| Formula | System | Functional | Remark | Oxygen-17 quadrupolar coupling C_Q [MHz] |
|---|---|---|---|---|
| non-crystalline InGaZnO4 formed by cooling at 270 kelvin per picosecond | O atom (bonded to 1 In, 1 Ga and 1 Zn; to 1 In, 1 Ga and 2 Zn without the defect; 3.45 Å from the defect) at an O vacancy (charge 0; the missing O was bonded to 1 In, 1 Ga and 1 Zn; nearest metals Zn at 1.3 Å, Ga at 2.0 Å, In at 2.4 Å, Ga at 3.2 Å and Ga at 3.5 Å) | HSE06 on r²SCAN geometries | such values missed their lab check; a learned potential made the glass | -4.15 |